Computed values

first-order saddle point along the gas-phase silylation pathway from AlH(CH3)2 + Si2Cl6 to Al(SiCl3)(CH3)2 + SiHCl3, along the singlet reaction coordinate by ωB97X-D3(BJ) -> magnitude of the imaginary frequency 116 cm-1, Al-Si distance (additional bond between the two reactants) 2.84 Å, Al-Si Mayer bond order (additional bond between the two reactants) 0.20, Al-Cl distance (additional bond between the two reactants) 2.38 Å, Al-Cl Mayer bond order (additional bond between the two reactants) 0.52, total Hirshfeld charge on the first reactant's atoms 0.09 e
transition state for the gas-phase abstraction reaction HfCl4 + SiH3 → HfCl3 + SiH3Cl, on the S = 1/2 spin surface by ωB97X-D3(BJ) -> magnitude of the imaginary frequency 66 cm-1, total Hirshfeld charge on the first reactant's atoms -0.21 e, net spin population on the first reactant's atoms 0.95
transition state for the gas-phase ligand-exchange reaction SiCl4 + Al(C2H5)3 → SiCl3CH2CH3 + Al(C2H5)2Cl, along the singlet reaction coordinate by ωB97X-D3(BJ) -> magnitude of the imaginary frequency 181 cm-1, total Hirshfeld charge on the first reactant's atoms 0.05 e
gas-phase TS for protolytic formation of MoOCl3I from MoOCl4 and HI with release of HCl, along the singlet reaction coordinate by ωB97X-D3(BJ) -> magnitude of the imaginary frequency 362 cm-1, total Hirshfeld charge on the first reactant's atoms -0.12 e
transition state of the gas-phase reaction Al(CH3CH(CH3)O)(CH3)2 + Si(OH)(NH2)3 → Al(CH3CH(CH3)O)(OSi(NH2)3)(CH3) + CH4, singlet path; second reactant: a molecular model of a silanol on nitride; surface modeled: silicon nitride by ωB97X-D3(BJ) -> magnitude of the imaginary frequency 1318 cm-1, Al-H distance (additional bond between the two reactants) 1.78 Å, Al-H Mayer bond order (additional bond between the two reactants) 0.17, total Hirshfeld charge on the first reactant's atoms 0.00 e
transition state for the gas-phase ligand-exchange reaction MoOCl3 + SiH2I2 → MoOCl2I + SiH2ClI, on the S = 1/2 spin surface by ωB97X-D3(BJ) -> magnitude of the imaginary frequency 92 cm-1, total Hirshfeld charge on the first reactant's atoms -0.07 e, net spin population on the first reactant's atoms 0.97
transition state of the gas-phase reaction Hf(CH3)2Cp2 + HOSiH2OSiH2OH → Hf(OSiH2OSiH2OH)(CH3)Cp2 + CH4, singlet path; path: proton relay through the neighboring OH; second reactant: a molecular model of a pair of neighbouring silanols; surface modeled: silica by ωB97X-D3(BJ) -> magnitude of the imaginary frequency 515 cm-1, C-H distance (additional bond between the two reactants) 1.53 Å, C-H Mayer bond order (additional bond between the two reactants) 0.37, total Hirshfeld charge on the first reactant's atoms 0.11 e
transition state for the gas-phase abstraction reaction AlF3 + SiCl3 → AlF2 + SiCl3F, on the S = 1/2 spin surface by ωB97X-D3(BJ) -> magnitude of the imaginary frequency 131 cm-1, Al-Si distance (additional bond between the two reactants) 2.73 Å, Al-Si Mayer bond order (additional bond between the two reactants) 0.42, total Hirshfeld charge on the first reactant's atoms -0.16 e, net spin population on the first reactant's atoms 0.65
transition state of the gas-phase reaction Ru(C2H5)Cp(CO) + Si(OOH)(OSiH3)3 → RuH(OOSi(OSiH3)3)(C2H5)Cp(CO), singlet path; second reactant: a molecular model of a hydroperoxide; surface modeled: silica by ωB97X-D3(BJ) -> magnitude of the imaginary frequency 1066 cm-1, total Hirshfeld charge on the first reactant's atoms 0.22 e
the transition state of the gas-phase ligand exchange RhCl3 + BH3 → RhHCl2 + BH2Cl, triplet path by ωB97X-D3(BJ) -> magnitude of the imaginary frequency 160 cm-1, Rh-B distance (additional bond between the two reactants) 2.53 Å, Rh-B Mayer bond order (additional bond between the two reactants) 0.22, total Hirshfeld charge on the first reactant's atoms 0.16 e, net spin population on the first reactant's atoms 1.81
the transition state of the gas-phase abstraction Ga(C2H5)3 + OH → Ga(C2H4)(C2H5)2 + H2O, doublet path by ωB97X-D3(BJ) -> magnitude of the imaginary frequency 1255 cm-1, Ga-O distance (additional bond between the two reactants) 1.98 Å, Ga-O Mayer bond order (additional bond between the two reactants) 0.64, total Hirshfeld charge on the first reactant's atoms 0.14 e, net spin population on the first reactant's atoms 0.91
TS for the gas-phase reaction of MoOCl4 with SiH3OH to give MoO(OSiH3)Cl3 and HCl, singlet path; second reactant: a molecular model of a lone silanol, in its smallest model; surface modeled: silica by ωB97X-D3(BJ) -> magnitude of the imaginary frequency 870 cm-1, total Hirshfeld charge on the first reactant's atoms 0.00 e